Simulation summary

We ran DFT-r2SCAN on beta-TiCu₃ and found that its shear modulus is 58 GPa and its elastic modulus (E) is 156 GPa.
When zinc metatitanate (P2₁/c) is calculated with r2SCANh, the high-frequency dielectric constant ε∞ is 5.21, the lowest zone-centre optical mode frequency is 96 cm⁻¹ and the highest Γ-point phonon frequency including LO–TO splitting is 781 cm⁻¹.
We ran DFT-r2SCAN on SrScInO₄ (Pmc2₁) and found that its static dielectric constant ε0 in the Fröhlich polaron model is 16.2 and its saturation velocity (textbook estimate) is 1.32 10⁵ m/s.
When AgTaO3 (R-3c) is calculated with r2SCAN+rVV10 with the gap of HSE06, with independent particles, the film k at 193 nm is 1.19 and the film refractive index at 193 nm is 2.41.
We ran Meep, on r2SCAN+D4 on Zr5N4 (P-3m1) and found that its wire-grid PER at 193 nm is 30.3 dB and its TM transmittance of the wire-grid polarizer at 193 nm is 27 %.
We ran HSE06+D3 on AgHg₂GaSe₄ (I4̄2m) and found that its magnetization M is 0.0 Bohr magnetons per atom.
We ran DFT-r2SCAN on ordered Cd₀.₂₅Zn₀.₇₅MnS₂ (Cmm2) and found that its cell volume per atom is 21 Å3/atom.
When ordered Mg₀.₇₅Hg₀.₂₅Po (I4̄2m) (temperature: 300) is calculated with Boltzmann equation in r2SCAN+rVV10, the direction-averaged lattice contribution to the thermal conductivity at 300 K from Boltzmann transport theory at the r2SCAN level is 0.72 W/(m K), the lattice contribution to the thermal conductivity along the least conducting axis at 300 K, calculated by solving the BTE with the r²SCAN functional is 0.65 W/(m K), the ratio of κL in the most conductive direction to that in the least conductive at 300 K (Boltzmann transport, r²SCAN) is 1.16, the mean relative phonon linewidth at 300 K (dispersion-corrected r2SCAN) is 5.0 % and the Wigner coherence term as a fraction of the total lattice thermal conductivity at 300 K (r2SCAN, Boltzmann transport) is 11.17 %.
When Be₅O₂N₂ (P6₃/mmc) is calculated with DD-RSH-CAM, the calculated band gap is 7.6 eV.
When Sc₃Zr₃TaN₈ (C2/m) is calculated with DFT-r2SCAN, the 633 nm reflectivity contrast between light polarizations is 12 points.
When LaTa₂O₆ (Pnma) is calculated with r2SCAN, for the best-conducting or the mean polarisation, the energy ħω_pl of the lowest plasma resonance (highest-conductivity or mean polarisation) is 1.86 eV.
When TlSe-type In₀.₅Ga₀.₅Te is calculated with DFT-HSE06, the calculated minimum direct energy gap is 0.23 eV.